DFT results

Compound & Space group & Method & Calculated electronic energy gap Eg in the G0W0 approximation [eV] & Calculated G₀W₀ quasiparticle gap less the width of the topmost group of valence bands [eV] & Width of the uppermost valence-band manifold from G0W0 [eV] & Calculated excess of Eg over the outer-core-to-VBM energy separation at the G0W0 level [eV] & E_VBM − E_core for the outermost core band (G0W0) [eV] & Energy gap above the outermost core band [eV] \\
\hline
perovskite KZnF3 & Pm-3m, cubic & G0W0 for the filled bands (from r2SCAN, with r2SCAN's spin-orbit coupling) & 8.35 & 2.31 & 6.04 & -3.50 & 11.85 & 5.81 \\